Simulation summary

## tetragonal HfNb2Ga2 (P4/mbm), (100) surface plane, 7.0 Å thick film
HISS results
work function: 4.07 eV